Computed values

pre-perovskite PTO, v_O center, 8h site at (0.26, 0.55, 0) / DD-RSH-CAM / transition level below conduction band (+2/+1): 1.42 eV